Calculated properties

Experimentally, unstrained ZrSiO4 (zircon, I41/amd) has a refractive index of 1.923 (white light). Calculations on zircon-type ZrSiO4 ((110)-plane biaxial strain: +2%, cell clamped out of plane) with HSE06+BSE yield a binding energy of the lowest zero-momentum exciton of 0.877 eV, an energy of the first bright exciton of 5.596 eV and a n_BSE(589 nm) of 2.050.